First-principles data

Calculations on a surface Ga atom (bonded to 4 O, and to N of the adsorbate; 0.7 Å below the adsorbate-free surface's top heavy atom) beside reacted ZrCp(NMe2)3 (turned into C11H24N3Zr (with H from the slab, on Ga and O)) on non-crystalline InGaZnO$_{4}$ carrying 6.9 OH per nm² of surface (adsorbed at a surface density of 0.86 × 10¹⁴ per cm²) with r²SCAN ΔSCF on r²SCAN+rVV10 geometries (remark: its lab check passed, but had no case like this; one small patch, and a learned potential made the glass; the surface is metastable, as it has a lower form; other products may be lower) yield a core-level Ga 2p3/2 binding-energy shift (relative to the substrate's own line) of 0.43 eV, an initial-state part of the Ga 2p3/2 shift (relative to the substrate's own line) of 0.22 eV and a final-state (screening) part of the Ga 2p3/2 shift (relative to the substrate's own line) of 0.21 eV.